Calculated properties

formula  space group  method  result
YCu8Zn4  I4/mmm  r²SCAN  Y 4d orbital occupancy per atom 2.4; occupied Y 4d band center relative to the Fermi level -2.61 eV; Cu 3d orbital occupancy per atom 9.8; occupied Cu 3d band center relative to the Fermi level -3.13 eV; Zn 3d orbital occupancy per atom 10; occupied Zn 3d band center relative to the Fermi level -7.72 eV
Cs3KAu2Sb2  Pm  r²SCAN+rVV10  Cs 5p orbital occupancy per atom 6.0; cesium 5p band centre (filled states only, valence band top at zero) -9.77 eV; K 3p orbital occupancy per atom 6.0; potassium 3p band centre (filled states only, valence band top at zero) -15.13 eV; Au 5d orbital occupancy per atom 9.8; gold 5d band centre (filled states only, valence band top at zero) -3.78 eV
C9H12F9OP  R3c  r²SCAN+rVV10  O 2p orbital occupancy per atom 5.0; oxygen 2p band centre (filled states only, valence band top at zero) -1.26 eV; F 2p orbital occupancy per atom 5.3; fluorine 2p band centre (filled states only, valence band top at zero) -5.31 eV
SrPd7Bi2P2  C2/m, monoclinic  r²SCAN  P 3p orbital occupancy per atom 3.8; occupied P 3p band center relative to the Fermi level -4.50 eV
tau-boride Ti3Ni20B6  -  r²SCAN  Ti 3d orbital occupancy per atom 2.9; occupied Ti 3d band center relative to the Fermi level -2.72 eV; Ni 3d orbital occupancy per atom 8.8; occupied Ni 3d band center relative to the Fermi level -2.35 eV; B 2p orbital occupancy per atom 2.9; occupied B 2p band center relative to the Fermi level -4.84 eV
C10H8N4O3S  P21  r²SCAN+rVV10  C 2p orbital occupancy per atom 2.7; carbon 2p band centre (filled states only, valence band top at zero) -4.91 eV; H 1s orbital occupancy per atom 0.7; hydrogen 1s band centre (filled states only, valence band top at zero) -5.64 eV; O 2p orbital occupancy per atom 4.8; oxygen 2p band centre (filled states only, valence band top at zero) -3.04 eV
La6SnP2Se3  C2/m, monoclinic  r²SCAN+rVV10  La 5d orbital occupancy per atom 2.0; La 4f orbital occupancy per atom 0.2; occupied La 4f band center relative to the Fermi level -2.17 eV; Sn 5s orbital occupancy per atom 1.3; occupied Sn 5s band center relative to the Fermi level -6.81 eV; Sn 5p orbital occupancy per atom 2.9
Rb2AsF6  Fm-3m, cubic  r²SCAN  Rb 4p orbital occupancy per atom 6.0; rubidium 4p band centre (filled states only, valence band top at zero) -10.60 eV; As 4s orbital occupancy per atom 1.3; arsenic 4s band centre (filled states only, valence band top at zero) -9.16 eV; As 4p orbital occupancy per atom 1.1; arsenic 4p band centre (filled states only, valence band top at zero) -7.76 eV
BaIrGe3  I4mm, tetragonal  r²SCAN  Ba 5p orbital occupancy per atom 5.9; occupied Ba 5p band center relative to the Fermi level -13.03 eV; Ir 5d orbital occupancy per atom 8.2; occupied Ir 5d band center relative to the Fermi level -2.78 eV; Ge 4s orbital occupancy per atom 1.6; occupied Ge 4s band center relative to the Fermi level -8.26 eV
NaTlAc2Te4  P2/m, monoclinic  r²SCAN+rVV10  Te 5s orbital occupancy per atom 1.7; tellurium 5s band centre (filled states only, valence band top at zero) -10.21 eV; Te 5p orbital occupancy per atom 4.6; tellurium 5p band centre (filled states only, valence band top at zero) -1.80 eV
AcNpPO2  Cmcm, orthorhombic  r²SCAN  Np 5f orbital occupancy per atom 3.9; occupied Np 5f band center relative to the Fermi level -1.42 eV; P 3p orbital occupancy per atom 3.6; occupied P 3p band center relative to the Fermi level -2.31 eV; O 2p orbital occupancy per atom 4.6; occupied O 2p band center relative to the Fermi level -4.50 eV
K3Sc3HfTe8  R-3m, rhombohedral  r²SCAN+rVV10  Te 5p orbital occupancy per atom 4.8; tellurium 5p band centre (filled states only, valence band top at zero) -2.30 eV
Sr2Pt4CuAs3  P-4m2, tetragonal  r²SCAN  Pt 5d orbital occupancy per atom 9.0; occupied Pt 5d band center relative to the Fermi level -3.57 eV; Cu 3d orbital occupancy per atom 9.8; occupied Cu 3d band center relative to the Fermi level -2.56 eV; As 4s orbital occupancy per atom 1.7; occupied As 4s band center relative to the Fermi level -11.97 eV
Ti2SnP  R3m, rhombohedral  r²SCAN  Ti 3d orbital occupancy per atom 3.1; occupied Ti 3d band center relative to the Fermi level -2.20 eV; Sn 5s orbital occupancy per atom 1.5; occupied Sn 5s band center relative to the Fermi level -7.59 eV; Sn 5p orbital occupancy per atom 2.8; occupied Sn 5p band center relative to the Fermi level -2.94 eV
feldspar-type SrGa2Si2O8  -  r²SCAN  O 2p orbital occupancy per atom 5.1; oxygen 2p band centre (filled states only, valence band top at zero) -2.15 eV
Ba2Ir3  Cmce, orthorhombic  r²SCAN  Ba 5p orbital occupancy per atom 6.0; occupied Ba 5p band center relative to the Fermi level -13.49 eV; Ir 5d orbital occupancy per atom 8.2; occupied Ir 5d band center relative to the Fermi level -2.55 eV
LaZrSb  P4/nmm, tetragonal  r²SCAN+rVV10  La 5d orbital occupancy per atom 2.3; occupied La 5d band center relative to the Fermi level -1.92 eV; La 4f orbital occupancy per atom 0.1; occupied La 4f band center relative to the Fermi level -1.63 eV; Zr 4d orbital occupancy per atom 3.1; occupied Zr 4d band center relative to the Fermi level -1.38 eV
Sr2Au3Al6  P-62m  r²SCAN  Au 5d orbital occupancy per atom 9.6; occupied Au 5d band center relative to the Fermi level -5.38 eV; Al 3p orbital occupancy per atom 2.4; occupied Al 3p band center relative to the Fermi level -3.01 eV
La2MgCu4Si3  P-4m2, tetragonal  r²SCAN  Si 3p orbital occupancy per atom 3.4; occupied Si 3p band center relative to the Fermi level -2.80 eV
AgZnAl2  R3m  r²SCAN  Ag 4d orbital occupancy per atom 9.8; occupied Ag 4d band center relative to the Fermi level -5.65 eV; Zn 3d orbital occupancy per atom 10; occupied Zn 3d band center relative to the Fermi level -7.91 eV; Al 3p orbital occupancy per atom 2.3; occupied Al 3p band center relative to the Fermi level -4.42 eV
C8H20ClCrNO3  C2, monoclinic  r²SCAN+rVV10  C 2p orbital occupancy per atom 3.1; carbon 2p band centre (filled states only, valence band top at zero) -3.68 eV; O 2p orbital occupancy per atom 4.6; oxygen 2p band centre (filled states only, valence band top at zero) -1.66 eV; Cl 3p orbital occupancy per atom 5.4; chlorine 3p band centre (filled states only, valence band top at zero) -1.56 eV
C12H24N2O2  P21/c, monoclinic  r²SCAN+rVV10  C 2p orbital occupancy per atom 2.9; carbon 2p band centre (filled states only, valence band top at zero) -4.55 eV; H 1s orbital occupancy per atom 0.7; hydrogen 1s band centre (filled states only, valence band top at zero) -4.92 eV; O 2p orbital occupancy per atom 4.8; oxygen 2p band centre (filled states only, valence band top at zero) -3.22 eV
ordered Sn0.5Si3.5N5  Pc, monoclinic  r²SCAN  N 2p orbital occupancy per atom 4.6; nitrogen 2p band centre (filled states only, valence band top at zero) -3.97 eV
ScCoPtAl  F-43m  r²SCAN  Sc 3d orbital occupancy per atom 2.0; occupied Sc 3d band center relative to the Fermi level -2.70 eV; Co 3d orbital occupancy per atom 7.9; occupied Co 3d band center relative to the Fermi level -2.01 eV; Pt 5d orbital occupancy per atom 8.9; occupied Pt 5d band center relative to the Fermi level -4.17 eV
C15H10F6S2  P-1, triclinic  r²SCAN+rVV10  F 2p orbital occupancy per atom 5.2; fluorine 2p band centre (filled states only, valence band top at zero) -6.36 eV
CuCr4TiSe8  F-43m, cubic  r²SCAN  Cu 3d orbital occupancy per atom 9.7; occupied Cu 3d band center relative to the Fermi level -2.21 eV; Cr 3d orbital occupancy per atom 4.7; occupied Cr 3d band center relative to the Fermi level -2.68 eV; Ti 3d orbital occupancy per atom 2.7; occupied Ti 3d band center relative to the Fermi level -2.24 eV
LaAl2Ge2  P-3m1, trigonal  r²SCAN  Ge 4s orbital occupancy per atom 1.2; occupied Ge 4s band center relative to the Fermi level -9.25 eV; Ge 4p orbital occupancy per atom 3.1; occupied Ge 4p band center relative to the Fermi level -3.35 eV
SnAsI5  P-1, triclinic  r²SCAN+rVV10  Sn 5s orbital occupancy per atom 1.9; tin 5s band centre (filled states only, valence band top at zero) -5.35 eV; Sn 5p orbital occupancy per atom 1.7; As 4s orbital occupancy per atom 1.9; arsenic 4s band centre (filled states only, valence band top at zero) -11.09 eV; As 4p orbital occupancy per atom 2.8
La3Ni2PdSn3  P-62m  r²SCAN  La 5d orbital occupancy per atom 2.3; occupied La 5d band center relative to the Fermi level -2.38 eV; La 4f orbital occupancy per atom 0.2; occupied La 4f band center relative to the Fermi level -1.65 eV; Ni 3d orbital occupancy per atom 8.9; occupied Ni 3d band center relative to the Fermi level -1.79 eV
MgZn2-type ZrTc2  -  r²SCAN  Zr 4d orbital occupancy per atom 2.9; occupied Zr 4d band center relative to the Fermi level -2.27 eV; Tc 4d orbital occupancy per atom 6.1; occupied Tc 4d band center relative to the Fermi level -2.75 eV
Gd3Ag3GeSi2  P-62m, hexagonal  r²SCAN  Ge 4s orbital occupancy per atom 1.5; occupied Ge 4s band center relative to the Fermi level -8.54 eV; Ge 4p orbital occupancy per atom 3.3; occupied Ge 4p band center relative to the Fermi level -2.44 eV; Si 3p orbital occupancy per atom 3.2; occupied Si 3p band center relative to the Fermi level -2.27 eV
Au6Ga2Ge  C2/m, monoclinic  r²SCAN  Au 5d orbital occupancy per atom 9.7; occupied Au 5d band center relative to the Fermi level -4.67 eV; Ga 4s orbital occupancy per atom 1.4; occupied Ga 4s band center relative to the Fermi level -6.47 eV; Ga 4p orbital occupancy per atom 2.2; occupied Ga 4p band center relative to the Fermi level -4.35 eV